First-principles data

r2SCAN+U run on gadolinium neptunium oxide (Gd₂NpO₆) (Immm, orthorhombic) finished: rigidity modulus = 70 GPa, Young's modulus E = 185 GPa
r²SCAN run on Mg6Cd2SeS7 (P-4m2) finished: rigidity modulus = 19 GPa, Young's modulus E = 53 GPa
GGA-PBEsol run on Ti₄GeB₄N (R3̄m, rhombohedral) finished: rigidity modulus = 184 GPa, Young's modulus E = 433 GPa
r²SCAN run on Ag₂AsS₃ (Cm, monoclinic) finished: rigidity modulus = 14 GPa, Young's modulus E = 39 GPa
r2SCAN+U run on MoSiO₄ (Cc, monoclinic) finished: rigidity modulus = 99 GPa, Young's modulus E = 256 GPa
r2SCAN+rVV10 run on Sc₂NiCu intermetallic (Fm3̄m, cubic) finished: rigidity modulus = 44 GPa, Young's modulus E = 116 GPa
r2SCAN+U run on vanadyl arsenate (P4/n, tetragonal) finished: rigidity modulus = 38 GPa, Young's modulus E = 87 GPa
r²SCAN run on Re3CoOs (Amm2) finished: rigidity modulus = 185 GPa, Young's modulus E = 474 GPa
r²SCAN run on Ra6ThO8 (Fm-3m) finished: rigidity modulus = 33 GPa, Young's modulus E = 86 GPa
r²SCAN run on NiRu2Te6 (P-3) finished: rigidity modulus = 67 GPa, Young's modulus E = 161 GPa
r2SCAN+rVV10 run on aluminum zirconium telluride (AlZrTe) (P4/nmm, tetragonal) finished: rigidity modulus = 50 GPa, Young's modulus E = 127 GPa
r²SCAN run on monoclinic AlNbO4 (C2/m) finished: rigidity modulus = 82 GPa, Young's modulus E = 216 GPa
GGA-PBEsol run on LiCaSn intermetallic (P6₃/mmc, hexagonal) finished: rigidity modulus = 27 GPa, Young's modulus E = 64 GPa
r2SCAN+rVV10 run on WB₂S₄ (P3m1, trigonal) finished: rigidity modulus = 44 GPa, Young's modulus E = 107 GPa
r²SCAN run on Ag₄Au₃Cd₄ intermetallic (Immm, orthorhombic) finished: rigidity modulus = 21 GPa, Young's modulus E = 59 GPa
r2SCAN+rVV10 run on thallium tungsten oxide (Tl₄WO₅) (I4, tetragonal) finished: rigidity modulus = 23 GPa, Young's modulus E = 61 GPa
r²SCAN run on La6Al14Sn18Ge2Sb19 (P-3m1) finished: rigidity modulus = 28 GPa, Young's modulus E = 71 GPa
r2SCAN+rVV10 run on hafnium niobium antimonide (Hf₃Nb₃Sb₂) (R32, rhombohedral) finished: rigidity modulus = 44 GPa, Young's modulus E = 120 GPa
r²SCAN run on LiSi₃B₂ (Cm, monoclinic) finished: rigidity modulus = 54 GPa, Young's modulus E = 139 GPa
r²SCAN run on TiCo₄Be₃ intermetallic (P4/mmm, tetragonal) finished: rigidity modulus = 126 GPa, Young's modulus E = 315 GPa
r2SCAN+U run on lithium nickel titanium oxide (Li₂Ni₃TiO₈) (P2₁2₁2₁, orthorhombic) finished: rigidity modulus = 63 GPa, Young's modulus E = 163 GPa
r²SCAN run on ordered Ge₀.₂₅Si₀.₇₅C (Pmn2₁, orthorhombic) finished: rigidity modulus = 191 GPa, Young's modulus E = 444 GPa
r²SCAN run on Ag₂Sc₃AsTe₄ (R3̄m, rhombohedral) finished: rigidity modulus = 26 GPa, Young's modulus E = 68 GPa
r²SCAN run on Ca₃La₄Si₄S₅ (R3̄m, rhombohedral) finished: rigidity modulus = 40 GPa, Young's modulus E = 100 GPa